Zn2In2O5 (P63/mmc): theory against experiment

Lattice constant c. In the lab it is 23.15 Å ((1,2)-type). Calculations give 22.75 Å with DFT-PBEsol and 23.16 Å with DFT-PBE.

Lattice constant a. In the lab it is 3.376 Å ((1,2)-type). Calculations give 3.424 Å with DFT-PBEsol and 3.477 Å with DFT-PBE.